First-principles data

hexagonal praseodymium bromide (PrBr<sub>3</sub>) (P6<sub>3</sub>/m, hexagonal) | r2SCAN and r2SCAN+rVV10 | largest ω<sub>LO</sub> among the polar modes 190 1/cm
Rb2B12H12 (Fm-3) | DFT-r2SCAN | largest ω<sub>LO</sub> among the polar modes 2576 1/cm
orthorhombic strontium lutetium oxide (SrLu<sub>2</sub>O<sub>4</sub>) (Pnma, orthorhombic) | DFT-r2SCAN | largest ω<sub>LO</sub> among the polar modes 624 1/cm
monoclinic BiTeO<sub>4</sub> (Cc, monoclinic) | DFT-r2SCAN | largest ω<sub>LO</sub> among the polar modes 749 1/cm